At the rVV10 level, a neutral niobium-on-molybdenum antisite defect (NbMo) in MoNb2Se6 (P-1) (supercell of 36 atoms) shows an electronic density of states near the Fermi level (within about 0.4 eV) of 0.407 states/eV per atom.
According to DFT-LDA, a neutral vacant mercury site (VHg) (site 3 of 3) in Hg5CdS6 (P1) (vs. pure elements, 24 atoms/cell) has a formation energy E_f of 2.2 eV.